First-principles data

When the neutral N self-interstitial in AlBN2 (No. 6) (32-site supercell) is calculated with mBJ, the net spin magnetisation per cell is 1 Bohr magnetons and the highest spin moment of any atom is 0.470 Bohr magnetons.
We ran PBE+D3(BJ) on a neutral P-site vacancy in cubic boron monophosphide (54-site supercell) (remark: doubtful) and found that its net spin magnetisation per cell is 0.045 Bohr magnetons and its highest spin moment of any atom is 0.004 Bohr magnetons.
We ran PBE+D3(BJ) on a neutral N vacancy (site 3 of 4) in Ge3N4 (P31c) (28-atom cell) (remark: doubtful) and found that its net spin magnetisation per cell is 0.498 Bohr magnetons and its highest spin moment of any atom is 0.096 Bohr magnetons.
When a neutral Cd antisite on the Ga site in cadmium gallium oxide spinel (28-site supercell) is calculated with r²SCAN+rVV10, the net spin magnetisation per cell is 1 Bohr magnetons and the highest spin moment of any atom is 0.124 Bohr magnetons.
We ran DFT-PBEsol on a neutral Sr vacancy in SrSnO3 (Imma) (30-atom cell) and found that its net spin magnetisation per cell is 1.928 Bohr magnetons and its highest spin moment of any atom is 0.171 Bohr magnetons.
We ran PBEsol+D3 on Ga-site Ge (site 2 of 2) in zinc selenogallate (No. 82) (doped with 10% germanium and biaxially strained by +3% in the (001) plane) (remark: doubtful) and found that its net spin magnetisation per cell is 0.246 Bohr magnetons and its highest spin moment of any atom is 0.030 Bohr magnetons.
We ran DFT-PBE on Ge substituting for Ga (site 5 of 5) in InGa5P2As4 (P3m1) (1 in 15) (remark: doubtful) and found that its net spin magnetisation per cell is 0.284 Bohr magnetons and its highest spin moment of any atom is 0.038 Bohr magnetons.
We ran DFT-PBE on N-site C in wurtzite boron nitride (1 of 18 replaced) (remark: doubtful) and found that its net spin magnetisation per cell is 0.405 Bohr magnetons and its highest spin moment of any atom is 0.072 Bohr magnetons.
When a neutral Zn antisite on the P site in chalcopyrite-type zinc silicon diphosphide (32-site supercell) is calculated with DFT-PBE (remark: doubtful), the net spin magnetisation per cell is 0.101 Bohr magnetons and the highest spin moment of any atom is 0.006 Bohr magnetons.
We ran DFT-PBE on a neutral Zr antisite on the Co site in Zr4Co4BiSb3 (zirconium cobalt bismuth antimonide) (No. 215) (24-site supercell) (remark: doubtful) and found that its net spin magnetisation per cell is 5.003 Bohr magnetons.
We ran DFT-r2SCAN on a neutral Cl-site vacancy in rock-salt lithium chloride (54-site supercell) and found that its net spin magnetisation per cell is 1 Bohr magnetons and its highest spin moment of any atom is 0.017 Bohr magnetons.
We ran DFT-PBE on Mn-site Cr in PbMnO4 (lead manganese oxide) (No. 65) (-1.2% (001) epitaxial strain ({001} in tetragonal indexing), dopant fraction 1/4) and found that its net spin magnetisation per cell is 10.94 Bohr magnetons and its highest spin moment of any atom is 2.489 Bohr magnetons.
When F substituting for O in YAuO2 (P63/mmc) (under -1.5% of biaxial strain in the (0001) plane, 1 in 16) is calculated with DFT-PBEsol (remark: doubtful: the moment doesn't fit the electron count, so bands are partly filled on this k-mesh), the net spin magnetisation per cell is 0.893 Bohr magnetons and the highest spin moment of any atom is 0.158 Bohr magnetons.
We ran LAK on a neutral P antisite on the Al site (next to 1 As and 3 Sb) in Al6As2PSb3 (No. 157) (36-site supercell) (remark: doubtful) and found that its net spin magnetisation per cell is 0.000 Bohr magnetons.
When a neutral Ba-site vacancy in BaLaAlO4 (barium lanthanum aluminum oxide) (No. 107) (35-site supercell) is calculated with DFT-PBE, the net spin magnetisation per cell is 1.996 Bohr magnetons and the highest spin moment of any atom is 0.217 Bohr magnetons.
We ran DFT-PBE on Zn-site Li (site 1 of 3) in ordered Mg0.5Zn0.5O (No. 6) (1 of 6 replaced) and found that its net spin magnetisation per cell is 0.998 Bohr magnetons and its highest spin moment of any atom is 0.135 Bohr magnetons.
We ran revTPSS on Sn-site In in ordered Sn0.5Ge0.5O2 (No. 119) (1 of 5 replaced) and found that its net spin magnetisation per cell is 1 Bohr magnetons and its highest spin moment of any atom is 0.141 Bohr magnetons.
When Ti substituting for Tl in Tl3AsSe3 (R3m) (1 in 12) is calculated with DFT-r2SCAN, the net spin magnetisation per cell is 1 Bohr magnetons and the highest spin moment of any atom is 0.630 Bohr magnetons.
We ran PBE+D4 on Al substituting for Si in orthorhombic tridymite (SiO2) (C2221) (1 in 12) and found that its net spin magnetisation per cell is 1 Bohr magnetons and its highest spin moment of any atom is 0.185 Bohr magnetons.
When Al-site Ga (site 1 of 3) in intermetallic CoAl6 (No. 166) (1 of 24 replaced) is calculated with DFT (LDA) (remark: doubtful), the net spin magnetisation per cell is 1.338 Bohr magnetons.
We ran DFT-PBE on a neutral Zn vacancy (site 1 of 3) in CdZn3O4 (P3m1) (32-atom cell) (remark: doubtful: the moment doesn't fit the electron count, so bands are partly filled on this k-mesh) and found that its net spin magnetisation per cell is 1.767 Bohr magnetons and its highest spin moment of any atom is 0.294 Bohr magnetons.
We ran DFT-PBEsol on a neutral Y-site vacancy in YAl3O6 (yttrium aluminum oxide) (No. 146) (40-site supercell) and found that its net spin magnetisation per cell is 3 Bohr magnetons and its highest spin moment of any atom is 0.288 Bohr magnetons.
When Te-site Sb in Cd3Se2Te (No. 156) (1 of 4 replaced) is calculated with r²SCAN+D3(BJ) (remark: doubtful: the moment doesn't fit the electron count, so bands are partly filled on this k-mesh), the net spin magnetisation per cell is 0.778 Bohr magnetons and the highest spin moment of any atom is 0.190 Bohr magnetons.
When Nb substituting for Hf (site 1 of 2) in Hf2ZrSnO8 (Pmmm) (1 in 4) is calculated with DFT-PBEsol (remark: doubtful: the moment doesn't fit the electron count, so bands are partly filled on this k-mesh), the net spin magnetisation per cell is 0.676 Bohr magnetons and the highest spin moment of any atom is 0.430 Bohr magnetons.